Computed values

amorphous In-Ga-Zn oxide (In:Ga:Zn = 1:3:2), O atom (bonded to 1 In, 1 Ga and 1 Zn; 3.21 Å from the defect) at interstitial H (charge -1; as H on metal; nearest metals In at 1.8 Å, Zn at 2.2 Å, Zn at 2.9 Å, Zn at 2.9 Å and Ga at 3.1 Å); HSE06 on r2SCAN geometries (remark: such values missed their lab check; a learned potential made the glass; usually not the lowest form at this charge; includes a lasting rearrangement of the glass); ¹⁷O quadrupolar coupling constant C_Q 5.56 MHz
silicon, C–H defect pair (C_i–H_i), total magnetic moment 1 μB for q = 0 and 0 μB for q = -1; r2SCAN + one-dimensional multiphonon theory with HSE06 coupling (remark: one charge would lose its carrier to a band; such values missed their lab check badly, and real capture can be far faster); electron capture cross-section σn at room temperature via direct multiphonon emission, defect charge q = 0 before capture 9.4e-16 cm²
low-density non-crystalline InGaZnO4 (mass density 5.53 g/cm³), Zn atom (bonded to 4 O; 3.84 Å from the defect) at an O vacancy (charge 0; the missing O was bonded to 2 Ga and 3 Zn; nearest metals Zn at 1.7 Å, Ga at 1.7 Å, Ga at 2.3 Å, Zn at 2.4 Å and Zn at 2.5 Å); LAK on r2SCAN geometries (remark: such values missed their lab check; a learned potential made the glass; the sign means little, as η is near 1); ⁶⁷Zn quadrupolar coupling constant C_Q 17.0 MHz
H3PO4-assisted hydrolysis of the Si–Si bond in the silicon cluster model Si(OH)3-SiH3 in aqueous solution, associative pathway, 3 additional explicit waters, etchant concentration 1 mol/L; ωB97M-V/SMD//B3LYP-D4 (remark: this method missed its lab check; in ωB97M-V/SMD it lies below a neighboring minimum, so is no barrier from that side); G_rel of the 1st TS (forming Si–O bond, 25 °C, zero at separated reactants) 70.4 kJ/mol